DFT results

DFT (PBE) run on cubic palladium diselenide, neutral vacant Pd site, 24-atom cell, Se-rich finished: defect formation enthalpy ΔH_f = -0.01 eV
DFT (PBE) run on Si2GeSn (P-4m2), neutral Sn vacancy, 32-atom cell, from the pure elements finished: defect formation enthalpy ΔH_f = 2.69 eV
WC run on HfZrO4 (hafnium zirconate) (#115), neutral interstitial Zr, 24-atom cell, from the pure elements (remark: doubtful: it includes the strain energy of another functional's geometry) finished: defect formation enthalpy ΔH_f = 3.29 eV
DFT (PBEsol) run on GaAlP2 (#115), neutral vacant Ga site, 32-atom cell, from the pure elements finished: defect formation enthalpy ΔH_f = 4.65 eV
SCAN run on AlScN2 (#160), neutral interstitial Al, 28-atom cell, from the pure elements (remark: doubtful: it includes the strain energy of another functional's geometry) finished: defect formation enthalpy ΔH_f = 3.27 eV
DFT (r2SCAN) run on Hg3Mg5 (#193), neutral vacant Mg site (8-fold site), 32-atom cell, Hg-rich (remark: doubtful) finished: defect formation enthalpy ΔH_f = 0.63 eV
DFT (r2SCAN) run on rhombohedral tetraboron carbide, neutral vacant C site (2-fold site), 60-atom cell, C-rich finished: defect formation enthalpy ΔH_f = 0.37 eV
revTPSS run on Cd2PI (P3m1), neutral P vacancy, 36-atom cell, from the pure elements (remark: doubtful: it includes the strain energy of another functional's geometry) finished: defect formation enthalpy ΔH_f = 0.92 eV
DFT-LDA run on A15 trimolybdenum silicide, neutral vacant Si site, 32-atom cell, Si-rich (remark: doubtful: it includes the strain energy of another functional's geometry) finished: defect formation enthalpy ΔH_f = 3.98 eV
r²SCAN+D3(BJ) run on inverse spinel magnesium gallium oxide (#74), neutral vacant O site (next to 3 Ga and 1 Mg), 28-atom cell, from the pure elements (remark: doubtful: it includes the strain energy of another functional's geometry) finished: defect formation enthalpy ΔH_f = 5.53 eV
PET-OMat-S (machine-learned potential) run on YCI, neutral vacant I site in a sheet, 24-atom cell, from the pure elements finished: defect formation enthalpy ΔH_f = 2.43 eV
DFT (PBEsol) run on CdZnS2 (P3m1), neutral Zn vacancy (site 2 of 2), 32-atom cell, from the pure elements finished: defect formation enthalpy ΔH_f = 4.02 eV
PBE+D3(BJ) run on Ga5AlP3As3 (Pm), neutral P vacancy (site 1 of 3), 24-atom cell, from the pure elements (remark: doubtful: it includes the strain energy of another functional's geometry) finished: defect formation enthalpy ΔH_f = 3.63 eV
PET-OMAD-S (machine-learned potential) run on SnGeSe2 (#26), neutral vacant Sn site, 32-atom cell, from the pure elements (remark: doubtful: it includes the strain energy of another functional's geometry) finished: defect formation enthalpy ΔH_f = 1.69 eV
DFT (PBEsol) run on L12-ordered AgCu3, neutral Cu-on-Ag antisite, 32-atom cell, Ag-rich finished: defect formation enthalpy ΔH_f = -0.35 eV
SCAN run on Ga2Al3P5 (Imm2), neutral Ga-on-Al antisite (site 1 of 2), 30-atom cell, from the pure elements (remark: doubtful: it includes the strain energy of another functional's geometry) finished: defect formation enthalpy ΔH_f = 0.62 eV
vdW-DF run on AlN (R-3m), neutral Al vacancy, under +0.8% of biaxial strain in the (111) plane, 32-atom cell, N-rich finished: defect formation enthalpy ΔH_f = 4.27 eV
DFT (PBE) run on CuO (copper monoxide) (#131), neutral vacant Cu site, 32-atom cell, O-rich (remark: doubtful: it includes the strain energy of another functional's geometry) finished: defect formation enthalpy ΔH_f = 0.34 eV
DFT (PBEsol) run on GeSi2N4 (#6), neutral vacant N site (site 8 of 8), 28-atom cell, from the pure elements (remark: doubtful) finished: defect formation enthalpy ΔH_f = 5.49 eV
rVV10 run on MoWSTe3 (#156), neutral vacant Te site (site 3 of 3), 24-atom cell, from the pure elements finished: defect formation enthalpy ΔH_f = 2.37 eV
PET-OMat-S (machine-learned potential) run on Ti2ZrHfN4 (#47), neutral vacant Hf site, 32-atom cell, from the pure elements finished: defect formation enthalpy ΔH_f = 3.60 eV
PW91 run on GaAlNb6 (#200), neutral Al-on-Nb antisite, 32-atom cell, from the pure elements (remark: doubtful: it includes the strain energy of another functional's geometry) finished: defect formation enthalpy ΔH_f = -0.48 eV
PBE+D3 run on SnGe2SiO8 (#3), neutral vacant Ge site (site 2 of 2), 24-atom cell, from the pure elements (remark: doubtful: it includes the strain energy of another functional's geometry) finished: defect formation enthalpy ΔH_f = 10.14 eV
DFT (PBEsol) run on Al3GaPAs3 (#6), neutral Al-on-P antisite, 32-atom cell, from the pure elements finished: defect formation enthalpy ΔH_f = 3.81 eV